First-principles data

pyrite-type SnN₂
functional: r2SCAN meta-GGA
remark: without LO-TO splitting
highest Γ-point phonon frequency: 882 cm⁻¹

Sc₂YAl₂N₅ [No. 160], +3% equibiaxial strain in (0001), other strain components zero
functional: r2SCAN meta-GGA
remark: without LO-TO splitting
highest Γ-point phonon frequency: 673 cm⁻¹

ScFBrI [No. 160]
functional: vdW-DF-C09
remark: without LO-TO splitting
highest Γ-point phonon frequency: 339 cm⁻¹

Sc₂AsBi [No. 194], under 1.5 GPa
functional: DFT (PBEsol)
remark: without LO-TO splitting
highest Γ-point phonon frequency: 249 cm⁻¹

zirconium(III) nitride [No. 189], +2.4% equibiaxial strain in (0001), other strain components zero
functional: PET-OMAD-S (machine-learned potential)
remark: without LO-TO splitting
highest Γ-point phonon frequency: 598 cm⁻¹

Au3Zn2 [Immm], on the lattice of Au3Cu2
functional: r2SCAN meta-GGA
remark: without LO-TO splitting
highest Γ-point phonon frequency: 180 cm⁻¹

RbGaSbH [No. 156]
functional: DFT (PBEsol)
remark: without LO-TO splitting
highest Γ-point phonon frequency: 1560 cm⁻¹

Lu₂CuO₄ [No. 64], using the La₂CuO₄ cell parameters
functional: r2SCAN meta-GGA
remark: without LO-TO splitting
highest Γ-point phonon frequency: 557 cm⁻¹